Q: What does r²SCAN+D3(BJ) give for neutral antisite Sn on the Mg sublattice (SnMg) in MgSn$_3$O$_4$ [No. 107] (32-atom cell)?
A: The mean outward NN displacement Δr around the defect is -0.029 Å and the max. displacement of host atoms is 0.065 Å.

Task: estimate the DFT-r2SCAN result for a neutral Al vacancy in Ga2AlSb3 [P3m1] (24-atom cell).
Answer: mean outward NN displacement Δr around the defect -0.228 Å and max. displacement of host atoms 0.280 Å

Task: estimate the DFT-PBE result for the neutral O vacancy (VO) (next to 2 Al and 1 Ga) in InGa$_2$AlO$_6$ [No. 8] (30-atom cell).
Answer: mean outward NN displacement Δr around the defect 0.090 Å and max. displacement of host atoms 0.295 Å

Q: What does DFT-PBE give for the neutral Ba vacancy (VBa) in Ba$_2$ZrNbO$_6$ [No. 225] (30-atom cell)?
A: The mean outward NN displacement Δr around the defect is 0.052 Å and the max. displacement of host atoms is 0.105 Å.